Simulation summary

r2SCAN-D4//ωB97X-D3(BJ) run on the gas-phase dissociative electron attachment e⁻ + SiMe2F(NHSiMe3) → SiMeF(NHSiMe3)⁻ + CH3 (remark: not checked against measurements) finished: thermochemical threshold energy at 0 K = 2.61 eV